{"compound": "TaWS2Se2", "space_group": "P3m1", "system": "neutral W-on-Ta antisite defect (W_Ta), 24-atom simulation cell, with respect to the elemental phases", "method": "PET-OMAD-S (machine-learned potential)", "remark": "doubtful: it includes the strain energy of another functional's geometry", "energy of formation [eV]": 0.65}
{"compound": "BeCdZn2S4", "space_group": "P3m1", "system": "neutral Zn-on-Cd antisite, 32-atom cell, from the pure elements", "method": "DFT-PBEsol", "energy of formation [eV]": -0.60}
{"compound": "Sr2Ca2Sb2O", "space_group": "Imm2", "system": "neutral Sr-on-Ca antisite defect (Sr_Ca) (14-fold site), 35-atom simulation cell, with respect to the elemental phases", "method": "DFT-r2SCAN", "remark": "doubtful: it includes the strain energy of another functional's geometry", "energy of formation [eV]": 0.34}
{"compound": "Al2TaNbO8", "space_group": "Cm", "system": "neutral Al monovacancy (V_Al) (site 1 of 2), 36-atom simulation cell, with respect to the elemental phases", "method": "DFT-PBEsol", "energy of formation [eV]": 13.13}
{"compound": "Pb3SSe2", "space_group": "Immm", "system": "neutral native S interstitial (S_i), 30-atom simulation cell, with respect to the elemental phases", "method": "DFT-PBE", "energy of formation [eV]": 1.06}
{"compound": "Al2B3N5", "space_group": "C2", "system": "neutral N monovacancy (V_N) (site 2 of 3), 30-atom simulation cell, with respect to the elemental phases", "method": "DFT-PBEsol", "remark": "doubtful", "energy of formation [eV]": 5.23}
{"compound": "rhombohedral Ca3SiO5", "space_group": "R3m", "system": "neutral O monovacancy (V_O) (site 2 of 9), 27-atom simulation cell, with respect to the elemental phases", "method": "revPBE", "remark": "doubtful: it includes the strain energy of another functional's geometry", "energy of formation [eV]": 5.35}
{"compound": "TiTaSi4", "space_group": "Amm2", "system": "neutral interstitial H atom (H_i), 30-atom simulation cell, with respect to the elemental phases", "method": "rev-vdW-DF2", "remark": "doubtful: it includes the strain energy of another functional's geometry", "energy of formation [eV]": 1.43}
{"compound": "RuNiGeSi", "space_group": "P21", "system": "neutral Si-on-Ru antisite, 32-atom cell, from the pure elements", "method": "DFT-PBE", "remark": "doubtful: it includes the strain energy of another functional's geometry", "energy of formation [eV]": 3.26}
{"compound": "InGa2Al3N6", "space_group": "P3m1", "system": "neutral In-on-Al antisite defect (In_Al) (site 1 of 3), 36-atom simulation cell, with respect to the elemental phases", "method": "DFT-PBEsol", "energy of formation [eV]": 3.09}
{"compound": "LaYAl2O6", "space_group": "R32", "system": "neutral Y vacancy, 40-atom cell, from the pure elements", "method": "RPBE", "remark": "doubtful: it includes the strain energy of another functional's geometry", "energy of formation [eV]": 11.49}
{"compound": "EuGe2-type SrGe2", "system": "neutral interstitial N atom (N_i), 27-atom host supercell, Sr-rich regime", "method": "PBE+D3(BJ)", "remark": "doubtful: it includes the strain energy of another functional's geometry", "energy of formation [eV]": 0.26}
{"compound": "Al3As2Sb", "space_group": "P3m1", "system": "neutral Al monovacancy (V_Al) (site 3 of 6), 48-atom simulation cell, with respect to the elemental phases", "method": "DFT (LDA)", "remark": "doubtful: it includes the strain energy of another functional's geometry", "energy of formation [eV]": 3.38}
{"compound": "Ba3HfSn2O9", "space_group": "P4/mmm", "system": "neutral O monovacancy (V_O) (site 4 of 4), 30-atom simulation cell, with respect to the elemental phases", "method": "DFT-r2SCAN", "energy of formation [eV]": 4.74}
{"compound": "TiIrO4", "space_group": "Cmmm", "system": "neutral Ti vacancy, 24-atom cell, from the pure elements", "method": "SevenNet-0 (machine-learned potential)", "energy of formation [eV]": 9.13}
{"compound": "alpha-YAl3", "system": "neutral Y monovacancy (V_Y), 24-atom host supercell, Y-rich regime", "method": "DFT-PBEsol", "energy of formation [eV]": 3.24}